orthorhombic Cu2 Ge1 S2 Se2 Zn1 (010) surface (Fmm2, no. 42), top layer Cu2Se2, then ZnGeS2, from the bulk band edges
functional: DFT-HSE06
E$_{vac}$ − E$_{CBM}$: 4.7 eV

CuWO$_{3}$F$_{2}$ (No. 11), (010) face, a half-occupied layer of Cu termination above OF, from the bulk band edges
functional: DFT-r2SCAN
E$_{vac}$ − E$_{CBM}$: 6.5 eV

ordered Cd$_{0.5}$Zn$_{0.5}$GeAs$_{2}$ (No. 82), (001) face, a half-occupied layer of As termination above CdGe, from the bulk band edges
functional: DFT-HSE06
E$_{vac}$ − E$_{CBM}$: 4.5 eV

ordered CuAlTe$_{1.5}$S$_{0.5}$ (No. 5), (11-1) face, CuAlTeS termination above Al, from the bulk band edges
functional: DFT-HSE06
E$_{vac}$ − E$_{CBM}$: 3.5 eV

Cr$_{2}$(CN$_{2}$)$_{3}$ (No. 167), (10-11) face, N termination above CN, from the bulk band edges
functional: DFT-HSE06
E$_{vac}$ − E$_{CBM}$: 4.3 eV

CaAg$_{2}$(CO$_{3}$)$_{2}$ (No. 148), (0001) face, Ag termination above CO$_{3}$, from the bulk band edges
functional: DFT-r2SCAN
E$_{vac}$ − E$_{CBM}$: 3.8 eV

LaIr$_{3}$Si$_{7}$ (No. 167), (11-23) face, Si termination above Si and 2 Si, from the bulk band edges
functional: DFT-HSE06
E$_{vac}$ − E$_{CBM}$: 3.9 eV

GdScS$_{3}$ (No. 62), (121) face, S termination above 2 S, S and S, from the bulk band edges
functional: DFT-r2SCAN
E$_{vac}$ − E$_{CBM}$: 4.2 eV

K$_{2}$Na(CO$_{3}$)(HCO$_{3}$)·2H$_{2}$O (No. 62), (001) face, H termination above 2 O, from the bulk band edges
functional: DFT-HSE06
E$_{vac}$ − E$_{CBM}$: 0.9 eV

CrSiF$_{6}$ (No. 2), (010) face, F termination above 2 F, from the bulk band edges
functional: DFT-HSE06
E$_{vac}$ − E$_{CBM}$: 3.1 eV

SrZnAsF (No. 129), (100) face, SrZnAsF termination above SrZnAsF, from the bulk band edges
functional: DFT-HSE06
E$_{vac}$ − E$_{CBM}$: 2.4 eV

MnC2O4·2H2O (C2/c), (20-1) surface, ending in 2 H over O, from the bulk band edges
functional: DFT-HSE06
E$_{vac}$ − E$_{CBM}$: 2.0 eV

orthorhombic ZnTa$_{2}$O$_{6}$, (010) face, 2 O termination above Ta, from the bulk band edges
functional: DFT-r2SCAN
E$_{vac}$ − E$_{CBM}$: 4.8 eV

cinnabar-type HgTe, (10-10) face, Te termination above Hg, from the bulk band edges
functional: r2SCAN+rVV10
E$_{vac}$ − E$_{CBM}$: 4.2 eV
experiment: HgTe (F-43m): electron affinity 5.5 eV

BaLa$_{2}$In$_{2}$O$_{7}$ (No. 136), (100) face, a half-occupied layer of O termination above 2 O, from the bulk band edges
functional: DFT-HSE06
E$_{vac}$ − E$_{CBM}$: 2.5 eV

La$_{4}$Cu$_{3}$MoO$_{12}$ (No. 11), (011) face, O termination above 2 O and La$_{2}$MoO, from the bulk band edges
functional: DFT-r2SCAN
E$_{vac}$ − E$_{CBM}$: 4.9 eV